Task: estimate the r2SCAN meta-GGA result for AlNi5Zn2 [No. 139].
Answer: shear modulus 70.5 GPa, Young's modulus 188 GPa, Poisson ratio 0.33, density 8.31 g/cm³, hydrostatic bulk modulus 185 GPa and universal anisotropy index 3.8

Task: estimate the r2SCAN meta-GGA result for GeNaO4Y [No. 62].
Answer: mean Bader charge (Na) 0.88 e, mean Bader charge (Y) 2.29 e, mean Bader charge (Ge) 2.41 e and mean Bader charge (O) -1.39 e

Task: estimate the r2SCAN + spin-orbit coupling result for BaCaMgP2 [No. 36].
Answer: valence spin splitting 0.00 meV, valence spin splitting coefficient α 0.09 eV Å and conduction spin splitting 0.00 meV

Q: What does r2SCAN meta-GGA give for In4Pd5Ti [No. 123]?
A: The unscreened plasma energy of free electrons is 4.85 eV, the least unscreened plasma energy over polarisations is 2.58 eV, the lowest plasmon is 11.82 eV, the plasmonic quality −ε1/ε2 at 633 nm is 0.34, the sunlight absorbed by an opaque piece is 36 % and the daylight through a 10 nm film is 34 %.

Task: estimate the r2SCAN + spin-orbit coupling result for CaLa2O6Zr [No. 148].
Answer: valence spin splitting 0.00 meV, valence spin splitting coefficient α 0.00 eV Å, conduction spin splitting 0.00 meV and conduction spin splitting coefficient α 0.00 eV Å

Task: estimate the r2SCAN shifted to the HSE06 gap result for BeGa2S4 [No. 121].
Answer: refractive index at long wavelengths 2.33, electronic permittivity 5.43, refractive index at 589 nm 2.42, birefringence at long wavelengths 0.029, birefringence at 589 nm 0.035 and Abbe number 20

Task: estimate the r2SCAN meta-GGA result for GdVO4 [P4/nbm].
Answer: energy above hull 75 meV/atom, cohesive energy 6.52 eV/atom and density 6.24 g/cm³
As measured, GdVO4 (I41/amd) has a density of 5.47 g/cm³ (single crystal).

Q: What does r2SCAN meta-GGA give for Eu2NpO6Sr [No. 12]?
A: The sizes of spin moments (with spin-orbit coupling, Eu) is 6.39 μB and the sizes of spin moments (with spin-orbit coupling, Np) is 1.52 μB.

Task: estimate the r2SCAN shifted to the HSE06 gap result for BaLi3P2 [No. 12].
Answer: refractive index at long wavelengths 2.76, electronic permittivity 7.64, refractive index at 589 nm 3.10, birefringence at long wavelengths 0.131, birefringence at 589 nm 0.097 and onset of direct absorption at 1 per μm 1.70 eV

Q: What does HSE06 hybrid DFT give for C3H11N6O3PS2 [No. 2]?
A: The theoretical least direct gap is 4.82 eV and the theoretical band gap with spin-orbit coupling is 4.75 eV.

Q: What does r2SCAN meta-GGA give for K2O6Rb3Re [No. 12]?
A: The quadrupole coupling size (Re) is 23.6 MHz and the highest NQR line (Re) is 6.96 MHz.

Task: estimate the r2SCAN meta-GGA result for Ga2La2Ni4Sr [No. 12].
Answer: elastic constant (C46) 7.5 GPa